Calculations on Gd2B3C2 (space group Cmmm) with HSE06 yield a density of states within about 0.2 eV of the Fermi level of 0.216 states/eV per atom, a spin polarisation near the Fermi level of 13.36 % and a largest spin moment on one atom of 7.058 μB.

Calculations on Kr (space group Im-3m) (pressure: 1 GPa) with HSE06+D3 yield a lattice constant a of 4.405 Å, a density of 3.255 g/cm³, a mean distance to the nearest neighbour of 3.815 Å, a shortest distance from Kr to its first shell of neighbours of 3.815 Å, a longest distance from Kr to its first shell of neighbours of 3.815 Å and a change in volume of -23.05 %. As measured, Kr (solid, Fm-3m) at ambient pressure has a density of 3000 kg/m³ (solid at low temperature).